Simulation summary

Ta2TiGe2Si4 [C222] by PBEsol (remark: doubtful: it includes the strain energy of another functional's geometry) -> mixing enthalpy with respect to C222 Ta$_{3}$Ge$_{2}$Si$_{4}$ and C222 Ti$_{3}$Ge$_{2}$Si$_{4}$ -26.80 meV/atom